Calculated properties

According to DFT-r2SCAN, Ti₅Ru₃ (P4/mmm) has a distance between the nearest titanium and ruthenium atoms of 2.64 Å. At the DFT-r2SCAN level, La₂Y₃Pt₄ (P2₁/c) shows a distance between the nearest yttrium and platinum atoms of 2.86 Å, a shortest Pt–Pt distance of 2.87 Å and a distance between the nearest lanthanum and platinum atoms of 3.02 Å. At the DFT-r2SCAN level, RbH₃Cl₄ (R-3c) shows a distance between the nearest hydrogen and chlorine atoms of 1.34 Å and a distance between the nearest rubidium and chlorine atoms of 3.34 Å. According to DFT-r2SCAN, ScCu2Zn5 (Immm) has a distance between the nearest copper and zinc atoms of 2.44 Å and a distance between the nearest scandium and copper atoms of 2.82 Å. At the DFT-r2SCAN level, Ca₂PtZn₂ (C2/m) shows a shortest Zn–Zn distance of 2.52 Å, a distance between the nearest platinum and zinc atoms of 2.54 Å, a distance between the nearest calcium and zinc atoms of 3.03 Å and a distance between the nearest calcium and platinum atoms of 3.07 Å. According to DFT-r2SCAN, Ba2PuO2(PO4)2 (C2/m) has a distance between the nearest phosphorus and oxygen atoms of 1.52 Å, a distance between the nearest plutonium and oxygen atoms of 1.75 Å and a distance between the nearest barium and oxygen atoms of 2.67 Å. According to DFT-r2SCAN, Ca2MnGe2 (C2/m) has a distance between the nearest manganese and germanium atoms of 2.58 Å, a shortest Ge–Ge distance of 2.64 Å and a distance between the nearest calcium and germanium atoms of 3.05 Å. At the DFT-r2SCAN level, Sc3MgZn (Cmcm) shows a distance between the nearest scandium and zinc atoms of 2.97 Å and a distance between the nearest scandium and magnesium atoms of 2.98 Å.